According to TASK, H_i near the a-Al$_2$O$_3$/bixbyite In$_2$O$_3$(001) interface (site in a-Al$_2$O$_3$ at 1.2 Å from interface no. 1, bound to 1 O in the +1 state and to 2 In in the -1 state) (remark: one site in one model; one charge is only metastable; the same calculation in HSE06 missed its lab check) has a transition level above valence band of bixbyite In2O3 (+1/0) of 5.30 eV.